thermal ALD of MoSi2 on Mo/Si-terminated tetragonal MoSi2(110) from MoF5, then SiH4, then H2, doses: 10 Pa for 2 s then 100 Pa for 10 s then 100 Pa for 10 s, with 5 s purges / a mean-field microkinetic model on r²SCAN+rVV10//rev-vdW-DF2 (worse than guessing on published processes) (remark: this model missed its lab check; growth from the precursor alone may be false; some by-products' volatility is assumed; a dose's limit may be the assumed depth at some temperatures) / T$_{min}$ of the ALD window (scan range 50–400 °C) 125 °C / upper bound of the ALD temperature window, 50–400 °C scan 400 °C
three-step thermal ALD of Ni on the Ni(111) surface with sequential Ni(CH$_2$CHCH$_2$)$_2$, NH$_3$ and H$_2$ exposures, doses: 10 Pa for 2 s then 100 Pa for 10 s then 100 Pa for 10 s, with 5 s purges / a mean-field microkinetic model on r²SCAN+rVV10//rev-vdW-DF2 (worse than guessing on published processes) (remark: this model missed its lab check; the model has no sink for the precursor's carbon, so any that stays limits growth) / T$_{min}$ of the ALD window (scan range 50–400 °C) 175 °C
thermal Ru ALD (Ru(cymene)(CHD) + HCOOH) on Ru(10$\bar{1}$1), doses: 10 Pa for 2 s then 100 Pa for 10 s, with 5 s purges, chd: 1,3-cyclohexadiene, cymene: p-cymene / a mean-field microkinetic model on r²SCAN+rVV10//rev-vdW-DF2 (worse than guessing on published processes) (remark: this model missed its lab check; the model has no sink for the precursor's carbon, so any that stays limits growth) / T$_{min}$ of the ALD window (scan range 50–400 °C) 400 °C
thermal ALD of Ir on Ir(100) from Ir(EtCp)(chd), then O2, then H2, doses: 10 Pa for 2 s then 100 Pa for 10 s then 100 Pa for 10 s, with 5 s purges, chd: 1,3-cyclohexadiene / a mean-field microkinetic model on r²SCAN+rVV10//rev-vdW-DF2 (worse than guessing on published processes) (remark: this model missed its lab check; the model has no sink for the precursor's carbon, so any that stays limits growth) / T$_{min}$ of the ALD window (scan range 50–400 °C) 175 °C